Formula & Space group & Theory & Result \\
\hline
Al3IrLa2 & R-3m, rhombohedral & r²SCAN & average Bader charge of La 1.17 e; average Bader charge of Ir -2.64 e; average Bader charge of Al 0.10 e \\
MgCuBi & P63mc & HSE & theoretical band gap with SOC 0.00 eV \\
In2PdCe & Cmcm, orthorhombic & r²SCAN & mean Ce Bader volume 22.7 Å³; mean Pd Bader volume 23.2 Å³; mean In Bader volume 23.7 Å³ \\
Ru5Nb6Ta & Cmmm, orthorhombic & r²SCAN & net magnetization 0.032 T; spin polarization at E_F 20 % \\